clean ruthenium (0001) surface, reaction Hf(NO3)4 → HfN4O12* (with its ring open) at a full inhibitor layer of acetylacetone (enol) (bound by Hacac → C5H7O2* + ½ H2; 2.5 per nm²), less one molecule per cell,, cell footprint 1.57 nm², gas pressure set to 10 Pa
functional: transition-state theory on rev-vdW-DF2//r²SCAN+rVV10
remark: not checked against measurements; other bonds change too; with estimated vibrations
common logarithm of the net per-site reaction rate in s⁻¹ at 150 °C, competition from other reactions ignored: 4.1
common logarithm of the net per-site reaction rate in s⁻¹ at 250 °C, competition from other reactions ignored: 4.0
common logarithm of the net per-site reaction rate in s⁻¹ at 350 °C, competition from other reactions ignored: 4.0

amorphous Si3N4 with 4.3 NH2 and 4.3 NH per nm², reaction Ru(dmbd)(CO)3 → Ru(dmbd)(CO)2* + CO (Ru(dmbd)(CO)3 = tricarbonyl(2,3-dimethylbutadiene)ruthenium) at a full inhibitor layer of acetic acid (bound by AcOH + NH2* → C2H3O2* + NH3; 4.3 per nm²), 1.16 nm² cell, gas at 10 Pa
functional: transition-state theory on rev-vdW-DF2//r²SCAN+rVV10
remark: not checked against measurements; a spectator ligand has slipped on or left its metal; its edge-sharing tetrahedra may be unusually reactive; one patch of a glass that a learned potential made; the slab has a lower form; with estimated vibrations
common logarithm of the net per-site reaction rate in s⁻¹ at 150 °C, competition from other reactions ignored: -27.5
common logarithm of the net per-site reaction rate in s⁻¹ at 250 °C, competition from other reactions ignored: -22.3
common logarithm of the net per-site reaction rate in s⁻¹ at 350 °C, competition from other reactions ignored: -18.8

amorphous Al₂O₃ with 7.2 OH/nm², reaction O-H* + MoO2Cl2 → O-MoO2Cl* + HCl at a full inhibitor layer of bis(dimethylamino)dimethylsilane (bound by SiMe2(NMe2)2 + H* → SiC4H12N* + C2H7N; 1.8 per nm²), cell footprint 1.11 nm², gas pressure set to 10 Pa
functional: transition-state theory on rev-vdW-DF2//r²SCAN+rVV10
remark: not checked against measurements; one patch of a glass that a learned potential made; the slab has a lower form; with estimated vibrations
common logarithm of the net per-site reaction rate in s⁻¹ at 250 °C, competition from other reactions ignored: 0.9
common logarithm of the net per-site reaction rate in s⁻¹ at 400 °C, competition from other reactions ignored: 0.6
common logarithm of the net per-site reaction rate in s⁻¹ at 550 °C, competition from other reactions ignored: 0.4

methylated a-SiO₂ (SiOCH model) with 2.8 Si-CH₃ and 1.4 OH per nm², reaction O-H* + HfCl4 → O-HfCl3* + HCl at a full inhibitor layer of butylphosphonic acid (bound by BuPO3H2 + OH* → PC4H10O3* + H2O; 0.7 per nm²), cell footprint 1.45 nm², gas pressure set to 10 Pa
functional: transition-state theory on r²SCAN+rVV10
remark: not checked against measurements; one patch of a glass that a learned potential made; the slab may have a lower form; with estimated vibrations
common logarithm of the net per-site reaction rate in s⁻¹ at 150 °C, competition from other reactions ignored: -9.1
common logarithm of the net per-site reaction rate in s⁻¹ at 250 °C, competition from other reactions ignored: -4.9
common logarithm of the net per-site reaction rate in s⁻¹ at 350 °C, competition from other reactions ignored: -2.2

bare W(110), reaction MoCl5 → MoCl4* + Cl* at a full inhibitor layer of benzaldehyde (bound by benzaldehyde → C7H5O* + ½ H2; 2.0 per nm²), less one molecule per cell,, 1.48 nm² cell, gas at 10 Pa
functional: transition-state theory on optB88-vdW//r²SCAN+rVV10
remark: not checked against measurements; the product can fall back, so it assumes a further step that takes 1 s; with estimated vibrations
common logarithm of the net per-site reaction rate in s⁻¹ at 250 °C, competition from other reactions ignored: 0.6
common logarithm of the net per-site reaction rate in s⁻¹ at 400 °C, competition from other reactions ignored: 0.7
common logarithm of the net per-site reaction rate in s⁻¹ at 550 °C, competition from other reactions ignored: 0.7

amorphous HfO₂ with 6.7 OH/nm², reaction [C4H7O2]* + HfCp(NMe2)3 → NMe2* + [C4H7O2]Hf(C5H5)(NMe2)2* (HfCp(NMe2)3 = (cyclopentadienyl)tris(dimethylamido)hafnium) at a full inhibitor layer of butanoic acid (bound by nPrCOOH + OH* → C4H7O2* + H2O; 5.0 per nm²), cell footprint 1.19 nm², gas pressure set to 10 Pa
functional: transition-state theory on optB88-vdW//r²SCAN+rVV10
remark: not checked against measurements; from a constrained structure, not a true saddle; one patch of a glass that a learned potential made; the final products' energy is unknown; with estimated vibrations
common logarithm of the net per-site reaction rate in s⁻¹ at 150 °C, competition from other reactions ignored: -45.4
common logarithm of the net per-site reaction rate in s⁻¹ at 250 °C, competition from other reactions ignored: -38.1
common logarithm of the net per-site reaction rate in s⁻¹ at 350 °C, competition from other reactions ignored: -33.1

bare TiN(100), reaction Mo(PhEt)2 → C16H19Mo* + H* (by C-H scission, on the surface's metal atoms; Mo(PhEt)2 = bis(ethylbenzene)molybdenum) at a full inhibitor layer of trimethoxy(propyl)silane (bound by Si(nPr)(OMe)3 → SiC5H13O2* + CH3O*; 1.7 per nm²), 1.78 nm² cell, gas at 10 Pa
functional: transition-state theory on optB88-vdW//r²SCAN+rVV10
remark: not checked against measurements; an unconfirmed saddle; assumes that the H is carried off; with estimated vibrations
common logarithm of the net per-site reaction rate in s⁻¹ at 150 °C, competition from other reactions ignored: -17.2
common logarithm of the net per-site reaction rate in s⁻¹ at 250 °C, competition from other reactions ignored: -14.2
common logarithm of the net per-site reaction rate in s⁻¹ at 350 °C, competition from other reactions ignored: -12.2

clean molybdenum (110) surface, reaction [CH3S]* + MoO2Cl2 → Cl* + [CH3S]MoO2Cl at a full inhibitor layer of methanethiol (bound by MeSH → CH3S* + ½ H2; 7.8 per nm²), cell footprint 1.54 nm², gas pressure set to 10 Pa
functional: transition-state theory on r²SCAN+rVV10
remark: not checked against measurements; an unconfirmed saddle; the adsorbed precursor is ionized, so this holds only at about one per cell; with estimated vibrations
common logarithm of the net per-site reaction rate in s⁻¹ at 250 °C, competition from other reactions ignored: -9.4
common logarithm of the net per-site reaction rate in s⁻¹ at 400 °C, competition from other reactions ignored: -7.6
common logarithm of the net per-site reaction rate in s⁻¹ at 550 °C, competition from other reactions ignored: -6.4

bare Cu(111), reaction C5H4N* + H2 → pyridine + H* at a full inhibitor layer of pyridine (bound by pyridine → C5H4N* + ½ H2; 4.7 per nm²), 1.48 nm² cell, gas at 10 Pa
functional: transition-state theory on optB88-vdW//r²SCAN+rVV10
remark: r2SCAN+rVV10 missed its lab check on layers' densities and losses
common logarithm of the net per-site reaction rate in s⁻¹ at 150 °C, competition from other reactions ignored: -7.6
common logarithm of the net per-site reaction rate in s⁻¹ at 250 °C, competition from other reactions ignored: -5.6
common logarithm of the net per-site reaction rate in s⁻¹ at 350 °C, competition from other reactions ignored: -4.2
common logarithm of the net per-site reaction rate in s⁻¹ at 450 °C, competition from other reactions ignored: -3.2

amorphous TiO₂ with 4.1 OH/nm², reaction O-H* + Hf(NMe2)4 → O-Hf(NMe2)3* + HNMe2 (Hf(NMe2)4 = tetrakis(dimethylamido)hafnium) at a full inhibitor layer of trimethoxy(propyl)silane (bound by Si(nPr)(OMe)3 + H* → SiC5H13O2* + CH4O; 2.0 per nm²), less one molecule per cell,, cell footprint 1.46 nm², gas pressure set to 10 Pa
functional: transition-state theory on r²SCAN+rVV10
remark: not checked against measurements; from a constrained structure, not a true saddle; one patch of a glass that a learned potential made; with estimated vibrations
common logarithm of the net per-site reaction rate in s⁻¹ at 150 °C, competition from other reactions ignored: 3.2
common logarithm of the net per-site reaction rate in s⁻¹ at 250 °C, competition from other reactions ignored: 1.5
common logarithm of the net per-site reaction rate in s⁻¹ at 350 °C, competition from other reactions ignored: 0.3

hydroxylated m-ZrO₂(1̄11) with 4.5 bridging OH/nm², reaction [C4H9S]* + MoCl5 → Cl* + [C4H9S]MoCl4 at a full inhibitor layer of butanethiol (bound by BuSH + OH* → C4H9S* + H2O; 3.0 per nm²), cell footprint 1.33 nm², gas pressure set to 10 Pa
functional: transition-state theory on HSE06-D3(BJ)//r²SCAN+rVV10
remark: not checked against measurements; in the adsorbed product the ligand only bridges to the surface; no saddle was found; the products lie above the transition state; with estimated vibrations
common logarithm of the net per-site reaction rate in s⁻¹ at 250 °C, competition from other reactions ignored: -1.7
common logarithm of the net per-site reaction rate in s⁻¹ at 400 °C, competition from other reactions ignored: 2.8
common logarithm of the net per-site reaction rate in s⁻¹ at 550 °C, competition from other reactions ignored: 4.0